Computed values

r2SCAN meta-GGA run on MnFe3PtNi3 (Cm), +2.4% shear strain between [010] and [001] (remark: not the ground state; doubtful) finished: energy relative to the unstrained cell = 1.661 meV/atom, shear stress = 1.797 GPa
optPBE-vdW run on monoclinic HfMnSe4 (No. 12) finished: net moment = 0.51 μB/atom